Within GGA-PBEsol, the zinc hafnium oxide ZnHfO3 (space group R-3, No. 148) is found to have a low-frequency dielectric constant of 20.9.

Within r²SCAN, the silver scandium indium sulfide Ag2ScInS4 (space group I-4, No. 82) (+1.2% shear strain between [001] and [100]) is found to have a low-frequency dielectric constant of 9.1.

Within r2SCAN+D3(BJ), LiBrF2 (space group P6_3/mmc, No. 194) (remark: doubtful) is found to have a low-frequency dielectric constant of 23.9.

Within GGA-PBEsol, the potassium thallium niobium selenide KTl2NbSe4 (space group I-42m, No. 121) is found to have a low-frequency dielectric constant of 16.7.

RbIF2 (space group P6_3/mmc, No. 194) was studied in GGA-PBEsol, where its low-frequency dielectric constant equals 5.6.

Within GGA-PBEsol, NaLiCa2AsP (space group Pmm2) (1 + 1 superlattice) is found to have a low-frequency dielectric constant of 11.0.

Within r²SCAN, BaSrMgMoO6 (space group F-43m) (at 10 GPa) is found to have a low-frequency dielectric constant of 20.8.

Within GGA-PBEsol, the potassium sodium lithium selenide K2NaLiSe2 (space group P-4m2, No. 115) is found to have a low-frequency dielectric constant of 9.7.

Within GGA-PBEsol, the indium gallium aluminum nitride InGa2Al2N5 (space group I-4m2, No. 119) is found to have a low-frequency dielectric constant of 10.6.

the lithium lanthanum gallium oxide Li2LaGaO4 (space group I-42m, No. 121) (on the lattice of Li2LaAlO4) was studied in GAM, where its low-frequency dielectric constant equals 14.9.

Within DFT-LDA, the lithium copper aluminum telluride LiCuAl2Te4 (space group I-4, No. 82) is found to have a low-frequency dielectric constant of 9.9.

Within GGA-PBEsol, SrCaSn2S4 (space group P2/m) (remark: doubtful) is found to have a low-frequency dielectric constant of 47.0.